Calculated properties

Ti₂NbP [Pnma] was studied in r2SCAN, where its volume equals 15.6 A^3/atom.